| crystal | case | theory | remark | average relative change in lattice parameter for an unconstrained cell [%] | linear lattice dilation per unit dopant density [Å³] | calculated bandgap shift caused solely by the dopants' lattice strain [eV] |
|---|---|---|---|---|---|---|
| Bi-doped InAs (F-43m, 5.6×10²⁰ cm⁻³, 3.12% of As sites substituted) | periodically repeated neutral impurities, r2SCAN+rVV10 lattice of the pure host | r2SCAN | not checked against measurements | 0.314 | 5.65 | -0.052 |